Computed values

Within DD-RSH-CAM with spin-orbit coupling, trigonal Na2O9Sn4 (space group P-3c1, trigonal) is found to have a theoretical E_g of 4.9 eV.